First-principles data

formula	space group	functional	result
tetragonal Sc5Pt4Au	P4/mmm, No. 123	r2SCAN	elastic constant (C11) 190 GPa; elastic constant (C12) 119 GPa; elastic constant (C13) 123 GPa; elastic constant (C33) 175 GPa; elastic constant (C44) 51.6 GPa; elastic constant (C66) 51.9 GPa
Cu3Cr2O8	P-1	r2SCAN+U	elastic constant (C24) 7.0 GPa; elastic constant (C25) 0.8 GPa; elastic constant (C26) -0.9 GPa; elastic constant (C34) 19.0 GPa; elastic constant (C35) 18.0 GPa; elastic constant (C36) -0.3 GPa
orthorhombic ThP2	Pnma, No. 62	r2SCAN	elastic constant (C11) 160 GPa; elastic constant (C12) 61.8 GPa; elastic constant (C13) 88.4 GPa; elastic constant (C22) 176 GPa; elastic constant (C23) 60.3 GPa; elastic constant (C33) 176 GPa
rhombohedral In4Bi3	R-3, No. 148	r2SCAN+rVV10	elastic constant (C15) 0.6 GPa
rhombohedral SrCa2Mg9	R-3m, No. 166	r2SCAN	elastic constant (C11) 60.5 GPa; elastic constant (C12) 18.6 GPa; elastic constant (C13) 15.0 GPa; elastic constant (C33) 67.6 GPa; elastic constant (C44) 22.1 GPa; elastic constant (C14) 3.9 GPa
tetragonal Sc5Au4In	P4/mmm, No. 123	r2SCAN	elastic constant (C11) 140 GPa; elastic constant (C12) 83.2 GPa; elastic constant (C13) 89.1 GPa; elastic constant (C33) 126 GPa; elastic constant (C44) 56.0 GPa; elastic constant (C66) 54.2 GPa
CsCl-type TlI	Pm-3m	r2SCAN+rVV10	elastic constant (C11) 41.1 GPa; elastic constant (C12) 14.6 GPa; elastic constant (C44) 9.4 GPa
orthorhombic Y2NiRuGa4	Amm2, No. 38	r2SCAN	elastic constant (C44) 16.8 GPa; elastic constant (C55) 48.3 GPa; elastic constant (C66) 85.2 GPa
Sc4Bi2SbSe	P2/m	r2SCAN+rVV10	elastic constant (C46) 17.9 GPa
monoclinic Ca2RuSbO6	P2_1/c, No. 14	r2SCAN	elastic constant (C46) 3.8 GPa
Au4In2SnSb	Fmmm	r2SCAN	elastic constant (C11) 90.2 GPa; elastic constant (C12) 89.3 GPa; elastic constant (C13) 49.0 GPa; elastic constant (C22) 110 GPa; elastic constant (C23) 47.1 GPa; elastic constant (C33) 148 GPa
Ni2CrS4	Imma	r2SCAN	elastic constant (C44) 47.0 GPa; elastic constant (C55) 40.8 GPa; elastic constant (C66) 31.8 GPa